compound & symmetry & system & method & remark & result \\
\hline
GaAlSb2 & P-4m2 & Re at the Ga position, chemically ordered alloy & r2SCAN+rVV10 with HSE06 band edges & - & upper limit of the stable charge-state range 1 e; lowest value of q among the stable charge states 0.00 e \\
vacancy-compensated antipolar Pbca-ZrO2 (6.25 cation% La, 6.25 cation% Sc, 3.12% of O sites vacant) & - & cell and ions relaxed to zero stress, single Zr28La2Sc2O62 SQS cell & r2SCAN+rVV10 & not checked against measurements & shortest axis of the pseudocubic unit cell 5.049 Å; middle pseudocubic lattice parameter 5.133 Å; longest pseudocubic lattice parameter 5.277 Å \\
one Sr atom on free-standing monolayer 1T-HfSe2 with two Se vacancies, one in each face and as close as they can be & - & - & HSE06+rVV10 on r2SCAN+rVV10 geometries & the same calculation in r2SCAN+rVV10 missed its lab check; the empty opening is metastable & E_sheet + E_free atom − E_sheet+atom at the most stable site 3.09 eV; energy at the penetration transition state, referenced to the free atom -1.44 eV; energy of the lowest-energy site referenced to the adatom on the pristine sheet 0.08 eV; ΔE_TS for passing through the sheet (ref. adatom on pristine sheet) 1.73 eV \\
rhombohedral lanthanum aluminium oxide & - & Mg at the Al position complexed with Si at the Al position, C1 geometry, q = 0 & HSE06 at r2SCAN's lattice & - & average distance between the defect Si atom and 2 neighboring O atoms 1.775 Å \\
Si (elemental silicon) & - & substitutional Al impurity complexed with the Ni interstitial, charge -1, atom: Si with 3 Si at 2.34 to 2.38 Å, 1 Ni at 2.37 Å and 1 Al at 2.48 Å, 2.4 Å from the defect & r2SCAN ΔSCF & such values missed their lab check; one k-point can split like atoms by about 0.3 eV; the frozen core may make Si's shifts 10 to 20% too large & Si 2p BE shift vs. pristine crystal -0.73 eV; initial-state component of the silicon 2p XPS chemical shift, referenced to the defect-free host -0.69 eV; screening contribution to the Si 2p binding-energy shift with respect to the pristine crystal -0.04 eV \\
clean m-ZrO2(-111) & - & surface O atom (bonded to 2 Zr, and to Ti of the adsorbate; 0.1 Å above the adsorbate-free surface's top heavy atom) beside intact adsorbed TiCl4, coverage = 0.75/nm2 & r2SCAN+rVV10 & - & minimum O–Zr bond length 2.15 Å; longest O-Zr bond distance 2.34 Å; oxygen–titanium bond distance to the adsorbate 1.74 Å \\
the gas-phase abstraction Cu(dmap)2 + CH3 → Cu(CH3N(CH3)CHCH(CH3)O)(dmap) + CH4 & - & dmap: 1-dimethylamino-2-propoxide & ωB97M-V//ωB97X-D3(BJ) & this method missed its lab check on transition metals' reaction enthalpies & ΔH of reaction at 298 K -79.1 kJ mol⁻¹; ΔG of reaction at 100 °C and 1 bar -80.4 kJ mol⁻¹; ΔG of reaction at 200 °C and 1 bar -80.0 kJ mol⁻¹; ΔG of reaction at 300 °C and 1 bar -79.5 kJ mol⁻¹; ΔG of reaction at 400 °C and 1 bar -78.8 kJ mol⁻¹ \\
vanadium interstitial in amorphous Hf41Si11N48 & - & optimized from starting points in the largest free-volume pockets, avg. over sites & r2SCAN & a learned potential made the glass & Bader charge of V at its equilibrium site 1.06 e; V_Bader(V) at the energy minimum 11.6 Å³; local moment on the V atom at its resting site 1.40 μ_B; first-neighbour distance of the V atom at its local energy minimum 1.98 Å \\
chlorine ingress at the (111) face of rhodium & - & Cl coverage 1.8 nm⁻², inward, lowest-energy surface site → lowest-energy site at 2.15–4.3 Å depth & rev-vdW-DF2 & not checked against measurements; the saddle leads to a state with a displaced host atom & attempt frequency ν_0 (T = 300 °C) 1.1e+12 s⁻¹ \\
the aqueous equilibrium [Ag(C2H8N2)(H2O)2]⁺ ⇌ [Ag(C2H8N2)(OH)] + H2O + H⁺ & - & ligand, in any protonation state: ethylenediamine & PBE0-D3(BJ)/SMD//B3LYP-D4 with no outer waters and a literature proton hydration energy & the same calculation in ωB97M-V/SMD missed its lab check; the method's mean absolute error on like measurements is 4.1 log units & pK_a at 25 °C 13.1 \\
gaseous ScI2 & - & name: scandium diiodide & binary-encounter-Bethe (BEB) theory on Hartree-Fock orbitals with an ωB97M-V threshold & not checked against measurements; its ionization threshold is unsure & total electron-impact ionization cross section at 8 eV 0.0263 Å²; total electron-impact ionization cross section at 10 eV 0.163 Å²; total electron-impact ionization cross section at 12 eV 2.19 Å²; total electron-impact ionization cross section at 15 eV 5.44 Å²; total electron-impact ionization cross section at 20 eV 9.23 Å²; total electron-impact ionization cross section at 30 eV 13.0 Å² \\
reaction Ir(hfac)(CO)2(g) + 15/2 O3(g) → Ir(s) + 5/2 CF2O(g) + 9/2 CO2(g) + 15/2 O2(g) + HF(g) & - & hfac: hexafluoroacetylacetonate & CCSD(T) with measured sublimation enthalpies & - & change in enthalpy on reaction, ΔH, at 298 K -28.75 eV \\
gaseous Ga(OH)(Me-amd)2 & - & name: bis(N,N'-dimethylacetamidinato)(hydroxo)gallium & ωB97M-V//ωB97X-D3(BJ) & not checked against measurements; the ion is at best metastable & vertical detachment energy of the isomerized anion 2.51 eV \\
restructured C54 TiSi2(001) with 23.0 F nm⁻² adsorbed on the initially bare surface & - & reaction F(g) → F(surface), 1.57 nm² slab cell & r2SCAN+rVV10 & not checked against measurements; a rebuilt layer, which a real surface needn't reach; r2SCAN+rVV10's magnetism here may be an artefact & cumulative average reaction energy up to this coverage, starting from zero -5.18 eV \\
hexagonal lanthanum sesquioxide & P-3m1 & F at the O position, O site with La coordination number 6 and average bond distance 2.73 Å, supercell moment 1 μB for charge 0, 0 μB for charge -1, metastable atomic arrangement for charge -1 & DD-r2SCAN & such values missed their lab check & lattice relaxation energy in charge state 0, starting from the relaxed structure of charge state -1 0.74 eV; S (q = 0, from the q = -1 geometry) 22; effective phonon energy ħΩ in charge state 0, along the 0/-1 configuration coordinate 25 meV; effective phonon energy ħΩ in charge state -1, along the 0/-1 configuration coordinate 24 meV \\
β-trisilicon tetranitride & - & Al at the Si position complexed with B at the Si position, energetically preferred configuration in each charge state & HSE06 & its two charges lie on unlike sites or axes; not checked against measurements & acceptor ionization energy (-1/0) 1.04 eV; pressure coefficient of the (0/-1) transition level relative to the valence band maximum -11 meV/GPa; pressure derivative of the (0/-1) level depth below the conduction-band minimum 25 meV/GPa \\